Formula	Symmetry	Theory	Bulk modulus [GPa]
Hf₂Ni₃Pd₃	P3m1	r²SCAN	197
C₅HfScW₃	Pmma	r²SCAN	314
AlFe₃N₄	P-4m2	r²SCAN	181
GeTe₃Y	C2/m	r²SCAN	16
chalcopyrite zinc tin arsenide	-	r²SCAN	62
HfTa2B2C2	P63/mmc	r²SCAN	306
GeNi₂Ti	P6₃/mmc	r²SCAN	186
Nb2VO3	P4/mmm	r²SCAN	234
KLiO	P4/nmm	r²SCAN	44
AsCTh₂	R-3m	r²SCAN+rVV10	129
Ag₂Sc₃Zn₂	I4/mmm	r²SCAN	88
Pt3AuPb4	P-3m1	r²SCAN	89